Calculated properties

β-silicon nitride, titanium dopant on a silicon site paired with a carbon dopant on a silicon site, overall spin moment 0 μB when the defect charge is -2, 1 μB when it is -3, metastable arrangement when it is -3 by DFT-r2SCAN (remark: the spin is unsure; such values missed their lab check) -> full width at half maximum of the emission band at 0 K for hole capture at charge -3 0.52 eV